Simulation summary

Task: estimate the r2SCAN ΔSCF on r2SCAN+rVV10 geometries result for an N atom (bonded to 3 H, and to Ti of the surface) of intact adsorbed NH3 on TiSi2(001) (Strukturbericht C54, clean surface) (adsorbate coverage of 0.64 per nm²) (remark: its lab check passed, but had no case like this; the thin slab distorts; the surface is metastable, as it has a lower form).
Answer: binding energy Eb of the nitrogen 1s level with respect to the Fermi energy after calibration to one experimental line 400.78 eV

Task: estimate the r2SCAN ΔSCF on r2SCAN+rVV10 geometries result for a surface N atom (bonded to 3 Al, and to Al of the adsorbate; 1.7 Å below the adsorbate-free surface's top heavy atom) beside the adsorbed product of the step N-H* + AlMe3 → N-AlMe2* + CH4 on AlN (10-10) face with all top aluminum sites singly occupied by NH2 and all top nitrogen sites singly occupied by hydrogen (adsorbate coverage of 1.08 per nm²) (remark: its lab check passed, but had no case like this; the product may have lower forms).
Answer: N 1s binding energy (referenced to the vacuum level of the adsorbate-free surface, calibrated to one measured line) 400.90 eV, binding energy offset of the nitrogen 1s photoemission peak from the substrate's own peak 0.04 eV, N 1s initial-state shift vs. the substrate line -0.02 eV and final-state contribution to the N 1s core-level shift relative to the substrate peak 0.06 eV

Task: estimate the RPBE ΔSCF on r2SCAN+rVV10 geometries result for an N atom (in C10H28N5Ta; bonded to 2 C and Ta; N-C 1.45 to 1.46 Å, N-Ta 2.01 Å; one of 3 alike) of reacted Ta(NMe2)5 (split into C10H28N5Ta (on Ir and O) and 2 × H (on Ir)) on Ir(111) slab with a p(2×2) array of O adatoms in threefold fcc positions (¼ monolayer) (adsorbate coverage of 0.98 per nm²) (remark: its lab check passed, but had no case like this; other products may be lower).
Answer: binding energy Eb of the nitrogen 1s level with respect to the Fermi energy after calibration to one experimental line 397.82 eV

Task: estimate the HSE06 ΔSCF on r2SCAN+rVV10 geometries result for an N atom (in a molecule with no bond to the surface; bonded to C and N) of intact adsorbed 1,2,4-triazole on amorphous SiO2 with 4.1 Si-CH3 groups/nm² (adsorbate coverage of 0.69 per nm²) (remark: its lab check passed, but had no case like this; one small patch, and a learned potential made the glass).
Answer: N 1s binding energy (referenced to the vacuum level of the adsorbate-free surface, calibrated to one measured line) 404.10 eV

Task: estimate the r2SCAN ΔSCF on r2SCAN+rVV10 geometries result for an N atom (bonded to 2 H and C, and to Mo of the surface) of intact adsorbed BuNH2 on Mo(110)-(2×1) with 0.5 ML of O in threefold hollow sites (adsorbate coverage of 0.89 per nm²) (remark: its lab check passed, but had no case like this).
Answer: binding energy Eb of the nitrogen 1s level with respect to the Fermi energy after calibration to one experimental line 399.88 eV

Task: estimate the r2SCAN ΔSCF on r2SCAN+rVV10 geometries result for an N atom (bonded to C) of gaseous acetonitrile (MeCN) (free molecule).
Answer: binding energy Eb of the nitrogen 1s level with respect to the vacuum level on a scale anchored to one measured peak 405.28 eV, ΔBE(N 1s) vs. gas-phase NH3 (reference N bonded to 3 H) -0.24 eV, N 1s CLS in the initial-state approximation, relative to N bonded to 3 H in an isolated NH3 molecule 0.45 eV and screening contribution to the N 1s binding energy shift with respect to N bound to 3 H atoms in gaseous NH3 -0.69 eV

Task: estimate the PBEsol ΔSCF on r2SCAN+rVV10 geometries result for a surface N atom (bonded to 2 H and Si, and to In of the adsorbate; donating an H bond to N; 0.1 Å above the adsorbate-free surface's top heavy atom) beside reacted InMe3 (split into C2H6In (on N) and CH3 (on Si)) on a-Si3N4 surface at coverages of 4.3 nm⁻² for NH2 and 4.3 nm⁻² for NH (adsorbate coverage of 0.86 per nm²) (remark: its lab check passed, but had no case like this; one small patch, and a learned potential made the glass; the surface is metastable, as it has a lower form; other products may be lower).
Answer: N 1s binding energy (referenced to the vacuum level of the adsorbate-free surface, calibrated to one measured line) 403.60 eV and binding energy offset of the nitrogen 1s photoemission peak from the substrate's own peak 2.43 eV

Q: What does PBEsol ΔSCF on r2SCAN+rVV10 geometries give for an N atom (bonded to 2 C and Hf, and to Hf of the surface; N-C 1.47 Å, N-Hf 2.28 Å, N-surface Hf 2.29 Å) of intact adsorbed HfCp(NMe2)3 on bare, unpassivated (-111) surface of the monoclinic polymorph of HfO2 (adsorbate coverage of 0.76 per nm²) (remark: its lab check passed, but had no case like this)?
A: The N 1s binding energy (referenced to the vacuum level of the adsorbate-free surface, calibrated to one measured line) is 403.11 eV.

Q: What does HSE06 ΔSCF on r2SCAN+rVV10 geometries give for an N atom (bonded to 2 C and Ta; one of 3 alike) of intact adsorbed Ta(NMe2)5 on clean Si(100)-p(2×2) surface with asymmetric dimers (adsorbate coverage of 0.85 per nm²) (remark: its lab check passed, but had no case like this; partly dissociated, with a bond stretched by over 18%; at best metastable, as a reacted form is lower; less sure, as electrons probably drifted into a level that the hole pulls down)?
A: The N 1s binding energy (referenced to the vacuum level of the adsorbate-free surface, calibrated to one measured line) is 404.96 eV.

Q: What does RPBE ΔSCF on r2SCAN+rVV10 geometries give for an N atom (bonded to 2 C and Si, and to Rh of the surface) of intact adsorbed SiMe3(NMe2) on bare Rh(111) (coverage 1.01 per nm²) (remark: its lab check passed, but had no case like this)?
A: The binding energy Eb of the nitrogen 1s level with respect to the Fermi energy after calibration to one experimental line is 399.26 eV.

Q: What does RPBE ΔSCF on r2SCAN+rVV10 geometries give for an N atom (bonded to 2 C and Ti, and to Al of the surface; one of 2 alike) of intact adsorbed Ti(NMe2)4 on clean (110) surface of NiAl (adsorbate coverage of 1.08 per nm²) (remark: its lab check passed, but had no case like this)?
A: The binding energy Eb of the nitrogen 1s level with respect to the Fermi energy after calibration to one experimental line is 398.26 eV.

Q: What does RPBE ΔSCF on r2SCAN+rVV10 geometries give for an N atom (in C4H12N2Si; bonded to 2 C and Si, and to Al of the surface) of reacted SiH2(NMe2)2 (split into C4H12N2Si (on Al and Ru) and 2 × H (on Ru)) on clean (110) surface of RuAl (adsorbate coverage of 1.00 per nm²) (remark: its lab check passed, but had no case like this; other products may be lower)?
A: The binding energy Eb of the nitrogen 1s level with respect to the Fermi energy after calibration to one experimental line is 398.66 eV.

Q: What does PBEsol ΔSCF on r2SCAN+rVV10 geometries give for an N atom (bonded to 2 H and C, and to Ga of the surface; donating an H bond to N) of intact adsorbed aniline on clean (10-10) surface of GaN (adsorbate coverage of 1.01 per nm²) (remark: its lab check passed, but had no case like this)?
A: The N 1s binding energy (referenced to the vacuum level of the adsorbate-free surface, calibrated to one measured line) is 405.73 eV and the binding energy offset of the nitrogen 1s photoemission peak from the substrate's own peak is 3.65 eV.

Task: estimate the LAK ΔSCF on r2SCAN geometries result for an N atom (bonded to 5 Ti at 1.98 to 2.42 Å; 0.3 Å into the electrode from the electrode's outer plane) in a stack of monoclinic HfO2(010) between TiN(001) electrodes with 7.5 more O per nm² (remark: atoms' shifts narrowly missed their lab check; one small model of the interface).
Answer: binding energy of the nitrogen 1s core level from the Fermi energy, calibrated using one experimental line 396.04 eV and ΔEB(N 1s) relative to the mean line inside the electrode -0.96 eV

Q: What does HSE06 ΔSCF give for the mean line of the regular N atoms inside the amorphous Si3N4 in a stack of Si3N4 on the polar faces of GaN (remark: one small model of the interface; includes this model's interface dipole)?
A: The N 1s core-level binding energy with respect to the valence band maximum of GaN, calibrated against one experimental line is 395.39 eV.

Task: estimate the HSE06 ΔSCF result for an N atom (bonded to 1 H at 1.01 Å and 2 Si at 1.69 to 1.71 Å; 0.3 Å into the amorphous SiO2 from the interface) in a stack of N-incorporated SiO2 on Si(110) (remark: atoms' shifts narrowly missed their lab check; one small model of the interface).
Answer: binding energy of the nitrogen 1s core level with respect to the top of the silicon valence band, calibrated on one measured line 396.83 eV

Q: What does HSE06 ΔSCF on r2SCAN+rVV10 geometries give for an N atom (in NH2; bonded to 2 H, and to O of the surface; accepting an H bond from O) of reacted NH (turned into NH2 (with H from the slab, on O)) on hydroxyl-covered (0001) face of alpha-Al2O3 bearing 15.3 bridged OH groups per square nanometre (adsorbate coverage of 0.73 per nm²) (remark: other products may be lower)?
A: The N 1s binding energy (referenced to the vacuum level of the adsorbate-free surface, calibrated to one measured line) is 404.58 eV.

Q: What does PBEsol ΔSCF on r2SCAN geometries give for an N atom (bonded to 3 Ti at 2.10 to 2.15 Å and 2 Zr at 2.15 to 2.19 Å; 3.6 Å from the defect's centre; 1.3 Å outside the electrode's outer plane that the polarization points towards) at Al on Ti's site (in the electrode's outer plane that the polarization points towards) in a stack of TiN(111)/orthorhombic Hf0.5Zr0.5O2/TiN(111) stack (remark: atoms' shifts narrowly missed their lab check; one small model of the interface; includes a wider rearrangement of the stack; atoms move off their sites; the stack's own moments are left out)?
A: The binding energy of the nitrogen 1s core level from the Fermi energy, calibrated using one experimental line is 397.34 eV, the N 1s core-electron binding energy (CEBE) minus its mean inside the electrode without the defect is 0.02 eV, the ΔE_init(N 1s) relative to the mean binding energy inside the electrode of the defect-free cell is -0.08 eV and the total minus initial-state N 1s core-level shift, both measured from the mean line inside the electrode in the defect-free model is 0.10 eV.

Task: estimate the r2SCAN ΔSCF on r2SCAN+rVV10 geometries result for an N atom (in H9NSi3; bonded to 3 Si, and to Mg of the surface) of reacted trisilylamine (rearranged) on clean (100) surface of MgO (adsorbate coverage of 0.71 per nm²) (remark: its lab check passed, but had no case like this; other products may be lower).
Answer: N 1s binding energy (referenced to the vacuum level of the adsorbate-free surface, calibrated to one measured line) 401.32 eV

Task: estimate the r2SCAN ΔSCF on r2SCAN+rVV10 geometries result for an N atom (in C12H33HfN4; bonded to H, 2 C and Hf; donating an H bond to O) of reacted Hf(NEtMe)4 (turned into C12H33HfN4 (with H from the slab, on O and Zr)) on hydroxylated monoclinic ZrO2 (-111) facet with 4.5 μ-OH groups per nm² (adsorbate coverage of 0.75 per nm²) (remark: its lab check passed, but had no case like this; other products may be lower).
Answer: N 1s binding energy (referenced to the vacuum level of the adsorbate-free surface, calibrated to one measured line) 403.85 eV

Task: estimate the RPBE ΔSCF on r2SCAN+rVV10 geometries result for an N atom (bonded to 2 C and Si; one of 2 alike) of intact adsorbed SiMe2(NMe2)2 on O(2×2)/Ru(0001) surface with hcp-site O at 1/4 ML coverage (adsorbate coverage of 0.99 per nm²) (remark: its lab check passed, but had no case like this).
Answer: binding energy Eb of the nitrogen 1s level with respect to the Fermi energy after calibration to one experimental line 398.45 eV

Task: estimate the HSE06 ΔSCF result for an N atom (bonded to 3 Si at 1.74 to 1.76 Å; 0.9 Å into the 4H-SiC from the interface) in a stack of nitrided SiO2/4H-SiC(11-20) (remark: atoms' shifts narrowly missed their lab check; one small model of the interface).
Answer: N 1s XPS peak position in binding energy (4H-SiC VBM at zero, calibrated to one measured peak) 396.04 eV

Task: estimate the RPBE ΔSCF on r2SCAN+rVV10 geometries result for an N atom (in C8H24N4Ta; bonded to 2 C and Ta; one of 3 alike) of reacted Ta(NMe2)5 (split into C8H24N4Ta (on Co and Si) and C2H6N (on Si)) on bare CoSi2(111), ending in a Si-Co-Si trilayer (coverage 0.91 per nm²) (remark: its lab check passed, but had no case like this; other products may be lower).
Answer: binding energy Eb of the nitrogen 1s level with respect to the Fermi energy after calibration to one experimental line 398.03 eV

Task: estimate the r2SCAN ΔSCF on r2SCAN+rVV10 geometries result for an N atom (in C6H18HfN3; bonded to 2 C and Hf; accepting an H bond from O; one of 3 alike) of the adsorbed product of the step O-H* + Hf(NMe2)4 → O-Hf(NMe2)3* + HNMe2 on GaAs (110) face with all top gallium sites singly occupied by OH and all top arsenic sites singly occupied by hydrogen (adsorbate coverage of 0.74 per nm²) (remark: its lab check passed, but had no case like this; the surface is metastable, as it has a lower form; the product may have lower forms).
Answer: N 1s binding energy (referenced to the vacuum level of the adsorbate-free surface, calibrated to one measured line) 402.38 eV

Q: What does RPBE ΔSCF on r2SCAN+rVV10 geometries give for an N atom (bonded to N, and to Ta of the surface) of intact adsorbed N2O on clean c-TaN(100) with a distorted structure (adsorbate coverage of 0.65 per nm²) (remark: its lab check passed, but had no case like this; the thin slab distorts; the surface is metastable, as it has a lower form; the slab is probably too thin, so it may be 0.4 eV off; at best metastable, as a reacted form is lower)?
A: The binding energy Eb of the nitrogen 1s level with respect to the Fermi energy after calibration to one experimental line is 397.19 eV and the binding energy offset of the nitrogen 1s photoemission peak from the substrate's own peak is -1.26 eV.

Task: estimate the r2SCAN ΔSCF on r2SCAN+rVV10 geometries result for an N atom (in C6H16NSi; bonded to 2 C and Si) of reacted SiH3(NiPr2) (split into C6H16NSi (on Cu) and H (on Cu)) on adsorbate-free Cu (111) facet (adsorbate coverage of 1.14 per nm²) (remark: its lab check passed, but had no case like this; other products may be lower).
Answer: binding energy Eb of the nitrogen 1s level with respect to the Fermi energy after calibration to one experimental line 397.85 eV

Task: estimate the r2SCAN ΔSCF on r2SCAN+rVV10 geometries result for an N atom (bonded to 2 C and Si, and to In of the surface) of intact adsorbed SiH3(NiPr2) on bare amorphous InGaZnO4 substrate (adsorbate coverage of 0.86 per nm²) (remark: its lab check passed, but had no case like this; one small patch, and a learned potential made the glass; partly dissociated, with a bond stretched by over 18%; at best metastable, as a reacted form is lower; a bond of the surface opens).
Answer: N 1s binding energy (referenced to the vacuum level of the adsorbate-free surface, calibrated to one measured line) 404.62 eV

Q: What does r2SCAN ΔSCF on HSE06 geometries give for an added N atom (bonded to 2 Al at 1.86 to 1.91 Å, 1 Ga at 1.95 Å and 1 Zn at 1.99 Å; 1.3 Å into the amorphous Al2O3 from the interface) at an O vacancy with 2 N in place of 2 O beside it (charge +2; 1.2 Å into the amorphous Al2O3 from the interface) in a stack of a-Al2O3 on a-InGaZn4O7 (remark: atoms' shifts narrowly missed their lab check; one small model of the interface; includes a wider rearrangement of the stack)?
A: The ECL(N 1s) − E_VBM(a-InGaZn4O7) on a binding-energy scale calibrated to one measured line is 395.52 eV.

Task: estimate the RPBE ΔSCF on r2SCAN+rVV10 geometries result for an N atom (bonded to 2 H and N; one of 2 alike) of gaseous hydrazine (N2H4) (free molecule).
Answer: binding energy Eb of the nitrogen 1s level with respect to the vacuum level on a scale anchored to one measured peak 405.93 eV and ΔBE(N 1s) vs. gas-phase NH3 (reference N bonded to 3 H) 0.41 eV

Q: What does PBEsol ΔSCF on r2SCAN+rVV10 geometries give for a surface N atom (bonded to 5 Ti, and to B of the adsorbate; 0.2 Å above the adsorbate-free surface's top heavy atom) beside intact adsorbed BCl3 on bare TiN(100) (coverage 0.86 per nm²) (remark: its lab check passed, but had no case like this)?
A: The binding energy Eb of the nitrogen 1s level with respect to the Fermi energy after calibration to one experimental line is 397.65 eV and the binding energy offset of the nitrogen 1s photoemission peak from the substrate's own peak is 0.22 eV.

Task: estimate the PBEsol ΔSCF on r2SCAN+rVV10 geometries result for an N atom (bonded to 2 C and Ta; one of 3 alike) of gaseous (tert-butylimido)tris(diethylamido)tantalum (Ta(NtBu)(NEt2)3) (free molecule) (remark: its lab check passed, but lacked some of these elements).
Answer: binding energy Eb of the nitrogen 1s level with respect to the vacuum level on a scale anchored to one measured peak 402.98 eV and ΔBE(N 1s) vs. gas-phase NH3 (reference N bonded to 3 H) -2.54 eV

Task: estimate the r2SCAN ΔSCF on r2SCAN+rVV10 geometries result for an N atom (in C6H19N2Si, which has no bond to the surface; bonded to 2 C and Si) of reacted SiMe2(NMe2)2 (turned into C6H19N2Si (with H from the slab, with no bond to the surface)) on TiO2(001) (anatase, hydroxylated, terminal OH at 4.7 nm⁻²) (adsorbate coverage of 0.78 per nm²) (remark: its lab check passed, but had no case like this; the real surface's full reconstruction is left out; other products may be lower).
Answer: N 1s binding energy (referenced to the vacuum level of the adsorbate-free surface, calibrated to one measured line) 404.65 eV